Simulation summary

crystal & case & method & remark & 2D density of O(film)···Pt(electrode) close contacts [per nm²] & closest O(film)···Pt(electrode) contact [Å] & mean contact distance d(O_film–Pt_electrode) [Å] & 2D density of Hf(film)···Pt(electrode) close contacts [per nm²] & closest Hf(film)···Pt(electrode) contact [Å] & mean contact distance d(Hf_film–Pt_electrode) [Å] \\
\hline
polar orthorhombic Hf$_{0.5}$Zr$_{0.5}$O$_{2}$(111) thin film (space group Pca2_1) with platinum (111) top and bottom electrodes shorted together & 6 cation planes thick, ordered alloy, fcc Pt strained to fit the film, abrupt single-domain model, polarization counted from cubic fluorite, with 1/2 N added for each outermost cation at its top interface, polarized away from the top interface, at the interface that the polarization points toward & r2SCAN+rVV10 & not checked against measurements; an electrode reconstructed & 6.6 & 2.06 & 2.12 & 13.3 & 2.85 & 3.27 \\